First-principles data

Q: What does PBEsol give for AlGa3Li4O8 in C2?
A: The ΔH_f is -2.2 eV per atom.

Task: estimate the RPBE result for a (11-20)-oriented surface of FeNi in P-6m2 (4.9 Å thick film).
Answer: work function φ 3.8 eV

Q: What does optB88-vdW give for the (010) surface of W4Mo in Fmmm (4.5 Å film) (remark: doubtful)?
A: The electronic DOS in a window of about ±0.2 eV centered on the Fermi energy is 1.022 states/eV per atom.

Q: What does r2SCAN+rVV10 give for a (100)-oriented surface of B2Nb3 in P4/mbm (6.2 Å thick film)?
A: The electronic DOS in a window of about ±0.2 eV centered on the Fermi energy is 0.776 states/eV per atom.

Task: estimate the PBEsol result for Ni2O4Zn in Fd-3m.
Answer: ΔH_f -1.0 eV per atom

Task: estimate the PBEsol result for a (10-10)-oriented surface of AlGa5N6 in P31m (9.5 Å thick film).
Answer: E_vac − E_CBM 3.9 eV

Task: estimate the PBEsol result for O-site N (N(O)) (site 3 of 5) in H2Li2O5Se in P2_1 (5% N doping).
Answer: unit-cell edge length a 5.619 Å, cell length b 4.968 Å, cell length c 8.509 Å, average distance from the dopant atom to the nearest neighboring atom 1.736 Å and lattice volume change on a per-atom basis 1.033 %

Task: estimate the PBEsol result for a (010)-oriented surface of VW in Cmmm (6.6 Å thick film).
Answer: electronic DOS in a window of about ±0.2 eV centered on the Fermi energy 1.129 states/eV per atom

Q: What does LDA give for a (110)-oriented surface of Al2NiRu in P4/mmm (4.2 Å thick film)?
A: The electronic DOS in a window of about ±0.2 eV centered on the Fermi energy is 0.852 states/eV per atom.

Q: What does PBE give for a (010)-oriented surface of Al6AsP2Sb3 in Cm (6.2 Å thick film) (remark: doubtful)?
A: The work function φ is 4.9 eV.

Task: estimate the rev-vdW-DF2 result for a 2D sheet of ClFe2P in P4mm (2L) (remark: doubtful).
Answer: calculated energy band gap 0.0 eV

Q: What does PBEsol give for the (10-10) surface of VTaC2 in R-3m (5.3 Å film)?
A: The E_surf is 3.6 J m⁻².